DFT results

At the r²SCAN level, an isolated [001] nanowire with a diameter of 1.28 nm, made of tetragonal tungsten silicide (WSi2) (#139) (75 atoms per unit cell, composition W25Si50) shows an average change in bond distances from the unrelaxed bulk cut to the optimized geometry of -0.9 % and a maximum internuclear distance across the wire of 12.7 Å. At the r²SCAN level, an isolated [100] nanowire with a diameter of 0.6 nm, made of tetragonal copper dialuminide (CuAl2) (#140) (12 atoms per unit cell, composition Al8Cu4) (remark: partly reconstructed from the ideal cut) shows an average change in bond distances from the unrelaxed bulk cut to the optimized geometry of -1.2 % and a maximum internuclear distance across the wire of 4.8 Å. According to r²SCAN, an isolated [100] nanowire with a diameter of 0.82 nm, made of cubic ruthenium monoaluminide (RuAl) (#221) (12 atoms per unit cell, composition Al6Ru6) (remark: magnetic here, unlike the bulk, perhaps spuriously) has an average change in bond distances from the unrelaxed bulk cut to the optimized geometry of -1.3 % and a maximum internuclear distance across the wire of 7.2 Å. At the GGA-PBEsol level, a free-standing 0.86 nm diameter [10-10] nanowire of Co (P63/mmc) (24 atoms per repeat) shows an average change in bond distances from the unrelaxed bulk cut to the optimized geometry of -1.7 % and a maximum internuclear distance across the wire of 7.4 Å. According to r²SCAN, a free-standing 1 nm diameter [100] nanowire of Ir (Fm-3m) (21 atoms per repeat) has an average change in bond distances from the unrelaxed bulk cut to the optimized geometry of -2.0 % and a maximum internuclear distance across the wire of 8.3 Å. According to r²SCAN, an isolated [100] nanowire with a diameter of 1.04 nm, made of cubic cobalt disilicide (CoSi2) (#225) (36 atoms per unit cell, composition Co12Si24) (remark: magnetic here, unlike the bulk, perhaps spuriously) has an average change in bond distances from the unrelaxed bulk cut to the optimized geometry of -0.4 % and a maximum internuclear distance across the wire of 10.1 Å. According to r²SCAN, a free-standing 1.31 nm diameter [111] nanowire of Ag (Fm-3m) (55 atoms per repeat) has an average change in bond distances from the unrelaxed bulk cut to the optimized geometry of -0.9 % and a maximum internuclear distance across the wire of 11.8 Å. At the r²SCAN level, an isolated [010] nanowire with a diameter of 0.45 nm, made of orthorhombic titanium monosilicide (TiSi) (#62) (4 atoms per unit cell, composition Ti2Si2) (remark: magnetic here, unlike the bulk, perhaps spuriously) shows an average change in bond distances from the unrelaxed bulk cut to the optimized geometry of 0.1 % and a maximum internuclear distance across the wire of 2.6 Å. According to r²SCAN, a free-standing 0.64 nm diameter [100] nanowire of Rh (Fm-3m) (9 atoms per repeat) (remark: magnetic here, unlike the bulk, perhaps spuriously) has an average change in bond distances from the unrelaxed bulk cut to the optimized geometry of -2.1 % and a maximum internuclear distance across the wire of 5.1 Å. According to r²SCAN, an isolated [10-10] nanowire with a diameter of 0.73 nm, made of hexagonal tantalum mononitride (TaN) (#187) (20 atoms per unit cell, composition Ta10N10) (remark: magnetic here, unlike the bulk, perhaps spuriously) has an average change in bond distances from the unrelaxed bulk cut to the optimized geometry of -3.7 % and a maximum internuclear distance across the wire of 6.4 Å. At the r²SCAN level, a free-standing 1.35 nm diameter [100] nanowire of Cu (Fm-3m) (45 atoms per repeat) shows an average change in bond distances from the unrelaxed bulk cut to the optimized geometry of -0.9 % and a maximum internuclear distance across the wire of 12.6 Å. At the r²SCAN level, an isolated [100] nanowire with a diameter of 1.26 nm, made of cubic molybdenum (Mo) (#229) (25 atoms per unit cell) shows an average change in bond distances from the unrelaxed bulk cut to the optimized geometry of -1.9 % and a maximum internuclear distance across the wire of 12.0 Å. According to r²SCAN, an isolated [111] nanowire with a diameter of 0.44 nm, made of cubic zirconium mononitride (ZrN) (#225) (10 atoms per unit cell, composition Zr5N5) (remark: magnetic here, unlike the bulk, perhaps spuriously) has an average change in bond distances from the unrelaxed bulk cut to the optimized geometry of -10.3 % and a maximum internuclear distance across the wire of 3.4 Å. At the GGA-PBEsol level, a free-standing 0.86 nm diameter [100] nanowire of Pt (Fm-3m) (15 atoms per repeat) shows an average change in bond distances from the unrelaxed bulk cut to the optimized geometry of -2.2 % and a maximum internuclear distance across the wire of 7.8 Å. At the r²SCAN level, a free-standing 0.94 nm diameter [111] nanowire of TiN (Fm-3m) (54 atoms per repeat, as Ti27N27) (remark: magnetic here, unlike the bulk, perhaps spuriously) shows an average change in bond distances from the unrelaxed bulk cut to the optimized geometry of -2.6 % and a maximum internuclear distance across the wire of 8.3 Å. According to r²SCAN, a free-standing 0.86 nm diameter [110] nanowire of NiAl (Pm-3m) (20 atoms per repeat, as Al10Ni10) has an average change in bond distances from the unrelaxed bulk cut to the optimized geometry of -1.8 % and a maximum internuclear distance across the wire of 7.1 Å.